Computed values

Within PET-MAD-S 1.6 (machine-learned potential), CaRhP (space group I41md) is found to have an E_form of -1.14 eV atom⁻¹.